1. Cs₂CdTcCl₆ [Fm3̄m, cubic]: r2SCAN+rVV10 largest atomic moment 3.67 μB, magnetisation 0.00 T, lead of parallel spins over the best other order -62 meV per magnetic atom
2. SiH₃Br [Cmc2₁, orthorhombic]: r2SCAN+rVV10 density 2.17 g/cm³, energy above competing phases -10 meV/atom, cohesive energy 2.90 eV/atom
3. VTcBr₂Cl₄ [C2, monoclinic]: r2SCAN+U+rVV10 volume 24.4 Å³/atom
4. Fe₂SiO₄ spinel: DFT-r2SCAN largest atomic moment 3.49 μB, magnetisation 1.36 T, size of the spin polarisation at Fermi level 100 %, lead of parallel spins over the best other order 47 meV per magnetic atom; vs measured: Fe2SiO4 (fayalite, Pnma): ordered moment = 3.83 μB (for Fe, 35 K, M2 site, neutron diffraction)